Task: estimate the PET-OMat-S (machine-learned potential) result for CuPd$_{3}$ [Pmmm] (remark: without LO-TO splitting).
Answer: ω$_{max}$(Γ) 210 cm^-1

Task: estimate the LDA result for Na$_{2}$S [P6$_{3}$/mmc] (at 8 GPa).
Answer: hole eff. mass (directional harmonic avg.) 0.513 m₀